compound & space group & case & theory & remark & result \\
\hline
YPt2GaGe & P4/nmm & - & r²SCAN & - & a 4.210 Å; c 10.35 Å; ρ 11.25 g/cm3; mean nearest-neighbour distance 2.606 Å; shortest interatomic distance 2.393 Å \\
KHO (010) surface & P2$_{1}$/c, monoclinic & slab thickness = 9.8 Å & LDA & - & conduction band minimum below the vacuum level 1.37 eV \\
In$_{4}$AlAs$_{3}$Sb$_{2}$ & R3m, rhombohedral & Se on the Sb site (next to 4 In), sublattice concentration 1/8 & PET-OMat-S (machine-learned potential) & - & ΔE$_{sub}$ -0.89 eV \\
BN & F-43m, cubic & Mn on the B site, sublattice concentration 1/27 & r²SCAN & - & total spin moment per cell 4 μ_B \\
MgRh$_{2}$Al & Fm-3m, cubic & neutral interstitial C atom, supercell size: 32 atoms & MS-PBEl & - & density of states N(E) averaged over approximately E$_{F}$ ± 0.4 eV 0.269 states/eV per atom \\
TaGe2 & P6222 & - & PBEsol & - & density of states N(E) averaged over approximately E$_{F}$ ± 0.2 eV 0.387 states/eV per atom \\
BaMo$_{6}$Te$_{6}$ & P-6, hexagonal & neutral Te antisite on the Mo site (site 1 of 2), supercell size: 26 atoms & r²SCAN & - & average nearest-neighbor outward relaxation at the defect site 0.154 Å; largest host-atom relaxation distance 0.456 Å \\
Mg$_{2}$ZnN$_{2}$ & C2/m, monoclinic & - & BEEF-vdW & doubtful & orientationally averaged effective hole mass (harmonic average) 0.475 m_e \\
LaTi$_{2}$Ga$_{4}$ & - & thin film exposing the (100) face, approximately 14 Å thick, indexed in the unit cell of the ordered structure & AM05 & - & density of states N(E) averaged over approximately E$_{F}$ ± 0.2 eV 1.009 states/eV per atom \\
Pd$_{8}$Cu (110) surface & I4/mmm, tetragonal & slab thickness = 5.8 Å & r²SCAN & - & density of states N(E) averaged over approximately E$_{F}$ ± 0.2 eV 1.543 states/eV per atom \\
PdSi$_{3}$P$_{2}$ & P1, triclinic & - & HSE06 & - & calculated bandgap 0.34 eV \\
BeZnS$_{2}$ (100) surface & Pna2$_{1}$, orthorhombic & slab thickness = 12.4 Å & HISS & doubtful: it includes the strain energy of another functional's geometry & surface energy σ 0.54 J/m² \\
ScS & P63/mmc & (10-10) surface, 12.3 Å film & r²SCAN & - & work function φ 3.58 eV \\
V$_{4}$Al$_{5}$ (001) surface & I4/mmm, tetragonal & slab thickness = 7.1 Å & LDA & - & work function φ 4.54 eV \\
CrRh$_{2}$Te$_{4}$ (001) surface & C2/m, monoclinic & slab thickness = 17.8 Å & HSE06 & doubtful & work function φ 4.96 eV \\
Nb$_{2}$V$_{3}$Fe & P6$_{3}$/mmc, hexagonal & - & PET-OMat-S (machine-learned potential) & - & lowest zone-centre optic mode frequency (negative when imaginary) 117.3 cm-1 \\
Zr$_{8}$Au (001) surface & I4/mmm, tetragonal & slab thickness = 8.4 Å & HISS & doubtful: it includes the strain energy of another functional's geometry & surface energy σ 1.53 J/m² \\
CsBeBr$_{3}$ & C2/m, monoclinic & Se on the Br site (5-fold site), sublattice concentration 1/24 & MS-B86bl & - & total spin moment per cell 1.002 μ_B; maximum local spin moment 0.521 μ_B \\
tetragonal Al4 Fe8 U1 & #139 & - & PBEsol & doubtful & a 8.378 Å; c 4.698 Å \\
Sn3Cu2Ag & R-3c & - & PET-MAD-S 1.6 (machine-learned potential) & - & bulk modulus K 77 GPa \\
Zr$_{3}$GeO (110) surface & Cmcm, orthorhombic & slab thickness = 10.1 Å & r²SCAN & - & work function φ 3.60 eV \\
ordered PdIn$_{0.75}$Al$_{0.25}$ & P4/mmm, tetragonal & - & r²SCAN+D3(BJ) & doubtful & density of states N(E) averaged over approximately E$_{F}$ ± 0.4 eV 0.289 states/eV per atom \\
ordered ZrS$_{0.5}$Se$_{1.5}$ & Pmn2$_{1}$, orthorhombic & ultrathin sheet, layer count 4 & HSEsol & doubtful & conduction band minimum below the vacuum level 5.12 eV \\
Hf$_{2}$TiN$_{3}$ (100) surface & P2$_{1}$/m, monoclinic & slab thickness = 16.2 Å & r²SCAN & - & surface energy σ 2.64 J/m² \\